Calculated properties

- Al12Th [I4/mmm], (101)-oriented surface: r²SCAN surface energy 1.03 J/m2
- NaCaMgFeSi4O12 [C2], (11-1) surface: r2SCAN+U surface energy 1.25 J/m2
- ordered Hf2Ga0.5Al0.5C [P-6m2], (0001)-oriented surface: r²SCAN surface energy 2.07 J/m2
- BaGaHSi [P3m1], (01-12)-oriented surface: r²SCAN (remark: may be polar) surface energy 0.85 J/m2
- IS8Si2Tb3 [C2/c], (312)-oriented surface: r²SCAN surface energy 0.43 J/m2
- Co2In5Zr4 [P2/m], (100)-oriented surface, no spin: GGA-PBEsol surface energy 1.23 J/m2
- Ba5O14Sc6 [Cmc21], (001)-oriented surface: r²SCAN surface energy 0.73 J/m2
- Se4SiSr2 [Ama2], (110)-oriented surface: r2SCAN+rVV10 surface energy 0.48 J/m2
- BeNi3Ti2 [P63/mmc], (20-21)-oriented surface: r²SCAN surface energy 2.44 J/m2
- AgCd11Hg12O24 [C2/m], (10-1)-oriented surface: r²SCAN surface energy 0.69 J/m2
- Ni2Si2Th [I4/mmm], (102)-oriented surface, no spin: r²SCAN surface energy 1.70 J/m2
- AgSc4Zn3 [P4/mmm], (103)-oriented surface: r²SCAN surface energy 1.50 J/m2
- GaN3Zr4 [P63/mmc], (10-11)-oriented surface: r²SCAN surface energy 1.98 J/m2
- SrPdAl6 [P4/mmm], (111) surface: r²SCAN surface energy 1.18 J/m2
- PtSbTi6 [Pm-3], (110)-oriented surface: GGA-PBEsol surface energy 2.23 J/m2
- ordered Hf0.5Ti0.5W2 [F-43m], (100)-oriented surface: GGA-PBEsol surface energy 3.38 J/m2
- MoO6Rh2 [P42/mnm], (210)-oriented surface: r2SCAN+rVV10 surface energy 1.68 J/m2
- BaCd8Mg15Se16Te8 [P1], (-111)-oriented surface: r²SCAN surface energy 0.37 J/m2
- V6Fe7 [R-3m], (01-15) surface: r²SCAN surface energy 2.63 J/m2
- BNiV [Pnma], (210)-oriented surface, no spin: r²SCAN surface energy 3.03 J/m2
- gamma-Au5Zn8 [I-43m], (100) surface: r²SCAN surface energy 0.93 J/m2
- Zr4AgN2 [Cmcm], (130) surface: r²SCAN surface energy 1.65 J/m2
- ordered Mg0.25Hg0.25Zn0.5S [I-42m], (001)-oriented surface: r²SCAN surface energy 0.69 J/m2
- CsCuS4 [P212121], (011)-oriented surface: r2SCAN+rVV10 surface energy 0.27 J/m2
- ordered Mg0.5Cd0.25Zn0.25S [I-42m], (102)-oriented surface: r²SCAN surface energy 0.59 J/m2
- SiZr3 [P42/n], (120)-oriented surface: r²SCAN surface energy 1.86 J/m2
- Si2Zr3 [P4/mbm], (310)-oriented surface: r2SCAN+rVV10 surface energy 2.36 J/m2
- Ag2In3K [Cmcm], (311)-oriented surface: r²SCAN surface energy 0.57 J/m2
- Ga2O5Ti [Cmcm], (011)-oriented surface: r²SCAN (remark: may be polar) surface energy 1.44 J/m2
- CsGaO2 [Fd-3m], (111)-oriented surface: r²SCAN surface energy 0.72 J/m2
- Ge2Re [C2/m], (10-1)-oriented surface: RPBE surface energy 1.14 J/m2
- Mo4O15Y2 [P21/c], (100)-oriented surface: r²SCAN surface energy 0.44 J/m2